Compound	Symmetry	System	Functional	Remark	Result
Ni5Pt4	I4/mmm	-	PET-OMat-S (machine-learned potential)	-	Hill shear modulus 80.97 GPa; Hill-averaged Young's modulus 215.6 GPa; second-order elastic constant C11 336.9 GPa; second-order elastic constant C12 121.9 GPa; second-order elastic constant C13 175.3 GPa; second-order elastic constant C33 296.1 GPa
Nb2MoSi2	P4/mbm	W substituting for Mo, 1 in 6	AM05	-	electronic density of states near the Fermi level (within about 0.4 eV) 0.635 states/eV per atom
AuSnSb	P2_13	(001) face, 13.3 Å thick	DFT-PBEsol	doubtful	electronic density of states near the Fermi level (within about 0.2 eV) 0.347 states/eV per atom
La2Sc4Ge3O2	I4/mmm	(101) face, 4.2 Å thick	DFT-PBEsol	-	electronic density of states near the Fermi level (within about 0.2 eV) 0.931 states/eV per atom
ordered Ta0.75Nb0.25Ir2	P1	-	DFT-r2SCAN	-	enthalpy of formation -0.65 eV atom⁻¹
Fr2NaAlCl6	Fm-3m	(110) face, 7.3 Å thick	DFT-HSE06	-	nearest-neighbor distance averaged over all atoms 2.613 Å; geometric slab thickness excluding atomic radii 6.775 Å; shortest nearest-neighbor distance 2.223 Å
GeTe	P4/m	(001) face, 9.9 Å thick	PET-MAD-S 1.6 (machine-learned potential)	-	surface energy σ 0.40 J m⁻²
Y3PSe2	P-3m1	(11-20) face, 8.0 Å thick	DFT-HSE06	-	theoretical energy band gap 0.00 eV
Ca2Pt7CuP3	I-4m2	neutral Pt monovacancy (site 2 of 4), 26-atom host supercell, chemical potentials taken from the elemental phases	DFT-r2SCAN	-	E_f 1.77 eV
Fe2Co5Ni5	C2/m	neutral H interstitial, 36-atom cell, from the pure elements	MACE-MPA-0 (machine-learned potential)	-	E_f -0.01 eV
Hf3P	I-4	-	DFT-r2SCAN	-	lattice parameter along the a axis 10.72 Å; c-axis lattice parameter 5.276 Å
TiClI2	Cmcm	neutral Cl monovacancy, 32-atom host supercell, chemical potentials taken from the elemental phases	rVV10	doubtful	E_f 3.27 eV
Ba2Zn4Ga3Si	P-4m2	neutral Ga monovacancy (5-fold site), 30-atom host supercell, chemical potentials taken from the elemental phases	BEEF-vdW	doubtful: it includes the strain energy of another functional's geometry	E_f 1.47 eV
Ba2NbN3	C2/c	-	DFT-HSE06	-	enthalpy of formation -1.09 eV atom⁻¹
Y5RuCu4	P4/mmm	(110) face, 7.2 Å thick	DFT-r2SCAN	-	surface energy σ 1.29 J m⁻²
TaNbAgS4	P3m1	freestanding sheet, 2 layers thick	rVV10	doubtful	E_vac − EF 5.92 eV
RuPd5GeSi2	Amm2	-	PET-OMAD-S (machine-learned potential)	-	lowest Γ-point phonon frequency excluding acoustic modes (imaginary reported as negative) -45.13 cm⁻¹
Sc2InAl2N5	Imm2	(010) face, 6.6 Å thick	HSE12	-	ionization energy 4.83 eV
β-Sn	I41/amd	-	DFT-PBEsol	-	electronic density of states near the Fermi level (within about 0.4 eV) 0.497 states/eV per atom
CaFeCoC2	I-4m2	(100) face, 8.5 Å thick	DFT-HSE06	-	electronic density of states near the Fermi level (within about 0.2 eV) 0.225 states/eV per atom
LaInOSe2	P4/nmm	(100) face, 6.1 Å thick	DFT-HSE06	-	surface energy σ 0.62 J m⁻²
Hf8Ga2C3N3	P-3m1	neutral native C interstitial, 48-atom simulation cell	DFT-r2SCAN	-	electronic density of states near the Fermi level (within about 0.4 eV) 0.275 states/eV per atom
LaPdSn2	Cmcm	(001) face, 9.3 Å thick	DFT-HSE06	-	E_vac − EF 4.06 eV
Mn2Ga2Ge	P-3m1	(10-10) face, 10.6 Å thick	MVS	-	magnetization M 1.16 μB/atom